1. Li/P co-substituted wurtzite GaN with cation-site fractions of 8.33% Li and 8.33% P, fully relaxed, single Ga40Li4P4N48 SQS: HSE06 hybrid DFT (remark: not checked against measurements) c-axis longitudinal acoustic velocity with piezoelectric stiffening 7.48 km/s
2. Rh (space group Fm-3m), kink in the A-type step on the (111) surface, calculated on vicinal (9 7 13) with 8.9 Å wide terraces and a kink–kink distance of 6.7 Å, no reconstruction: DFT (PBEsol) drop in kink creation energy on geometry optimisation 51 meV, number of extra broken bonds per kink relative to the straight step (3.20 Å cutoff) 1
3. AlH2 adsorbate on W(110): rev-vdW-DF2 (remark: this method missed its lab check; some starts fell apart, so it may be short-lived) E_f relative to Al(s) and H2(g) -1.55 eV
4. gas-phase reaction In(acnac)3 → In(acnac)2 + acnac, acnac: 4-methylamino-3-penten-2-onato: a collision-limit estimate on ωB97M(2)//PBE0-D3(BJ) (remark: not checked against measurements) upper bound on log10(k∞/s⁻¹) at 200 °C -19.0, upper bound on log10(k∞/s⁻¹) at 300 °C -11.9, upper bound on log10(k∞/s⁻¹) at 400 °C -6.9
5. orthorhombic Hf0.5Zr0.5O2(100) on amorphous SiO2, Hf atom (bonded to 6 O at 2.11 to 2.34 Å; 2.0 Å from the defect's centre; 4.0 Å into the orthorhombic Hf0.5Zr0.5O2 from the interface) at an O vacancy (charge 0; 3.0 Å into the orthorhombic Hf0.5Zr0.5O2 from the interface) in a stack: r2SCAN ΔSCF on HSE06 geometries (remark: atoms' shifts narrowly missed their lab check; one small model of the interface; the alloy is an ordered stand-in; the frozen core made Hf's shifts 21% too large in test molecules) core-level Hf 4f binding-energy shift (relative to the mean line inside the orthorhombic Hf0.5Zr0.5O2 without the defect) -0.72 eV
6. clean Si(100)-p(2×2) with buckled dimers, C atom (in C5H7O; bonded to O and 2 C) of reacted acetylacetone (enol) (split into C5H7O (on Si) and OH (on Si)), surface concentration Γ = 0.85 nm⁻²: r2SCAN ΔSCF on r2SCAN+rVV10 geometries (remark: not checked against measurements; other products may be lower; less sure, as electrons probably drifted into a level that the hole pulls down) C 1s core-level shift relative to C bonded to O and 2 C in gas-phase Hacac (heavy-atom neighbors at 1.25, 1.43 and 1.50 Å) -1.55 eV, final-state (screening) part of the C 1s shift (relative to C bonded to O and 2 C in gaseous Hacac, 1.25, 1.43 and 1.50 Å from its heavy neighbours) -3.80 eV
7. cluster of 2 Au atoms on Mo(110), most stable structure located, not reacted with the substrate: RPBE (remark: the same calculation in r2SCAN+rVV10 missed its lab check) Eb = [n E_adatom/slab − E_cluster/slab − (n − 1) E_slab]/n -0.01 eV, E_detach (one atom to an isolated adatom) -0.02 eV, formation energy per atom relative to the bulk metal -0.68 eV, binding energy per atom relative to free atoms (positive = bound) 3.14 eV
8. pseudomorphic Ru on clean cubic TaN(100): rev-vdW-DF2 (remark: the same calculation in r2SCAN+rVV10 missed its lab check on wetting; depends on the slab's thickness, as the crystal is unstable; a layer relaxed to another structure in this method; includes a change of the substrate itself; a form with a torn or sheared substrate is lower; a soft, vacancy-free slab, unlike the real crystal; the slab's layers can slide, which moves energies by 0.2 eV) incremental formation energy per atom of layer 2 vs. unstrained bulk metal 0.67 eV